Compound	Space group	System	Theory	Si-As bond length (most elongated bond of this type) under a tensile strain of 0% [Å]	Si-As bond length (most elongated bond of this type) under a tensile strain of 1% [Å]	Si-As bond length (most elongated bond of this type) under a tensile strain of 2.5% [Å]	Si-As bond length (most elongated bond of this type) under a tensile strain of 5% [Å]	Si-As bond length (most elongated bond of this type) under a tensile strain of 7.5% [Å]	Si-As bond length (most elongated bond of this type) under a tensile strain of 10% [Å]
Si	Fd-3m	ordered alloy with As substituting for 1 of 8 Si atoms, charge-neutral Si7As cell with P-43m symmetry, under [111] uniaxial tensile stress, remaining stresses zero	r2SCAN meta-GGA	2.439	2.453	2.475	2.520	2.583	2.665